DFT results

crystal & symmetry & system & theory & result \\
\hline
(100)-oriented Ni₃Cu surface & Imm2 & 6.1 Å film & PBEsol & density of states within about 0.2 eV of the Fermi energy 1.613 states/eV per atom; near-E_F spin polarization -71.61 %; maximum site-projected spin moment 0.691 Bohr magnetons \\
Ti4C & R-3m & (10-11) surface, 5.1 Å film & HSE06 & density of states within about 0.2 eV of the Fermi energy 0.573 states/eV per atom \\